First-principles data

a-InGaZnO4 cooled at a rate of 270 × 10¹² K/s, Zn atom (with a share of the trapped electrons; neighbours O at 1.91 and 1.93 Å; nearest metal In at 2.61 Å; 1.48 Å from the defect) at an O vacancy holding one H (charge -1; as H on metal; the missing O was bonded to 2 In and 1 Ga; nearest metals Zn at 1.5 Å, In at 1.9 Å, Zn at 2.1 Å, Zn at 2.6 Å and Ga at 3.0 Å) by HSE06 on r²SCAN geometries (remark: such values missed their lab check; a learned potential made the glass; metals trap two of the electrons, and in HSE06 such forms are almost never as stable as charge +1; includes a lasting rearrangement of the glass) => C_Q (e²qQ/h) of ⁶⁷Zn 44.3 MHz, η_Q 0.27